| compound | symmetry | case | method | remark | result |
|---|---|---|---|---|---|
| zincite (zinc oxide) | - | P incorporated on the Zn sublattice, charge state +3, C_3v symmetry | r²SCAN | further local modes may be missing | mean P–O distance (defect P to 4 O neighbours) 1.568 Å; total spin magnetic moment 0 μ_B |
| HfSiO4 | I41/amd | P on Si's site, charge +1, D2d symmetry | HSE06 at r2SCAN's lattice | - | mean P–O distance (defect P to 4 O neighbours) 1.539 Å |
| alpha-quartz silica | - | P–O defect pair (P_{Si}–Oᵢ), C1 geometry, q = +1 | r²SCAN | - | mean P–O distance (defect P to 4 O neighbours) 1.536 Å; O-O bond distance at the defect site 1.466 Å; total spin magnetic moment 0 μ_B |
| β-Ga2O3 | C2/m | P on Ga's site, charge +2, at a 4-fold site of Ga, Cs symmetry | HSE06 at r2SCAN's lattice | - | mean P–O distance (defect P to 4 O neighbours) 1.554 Å |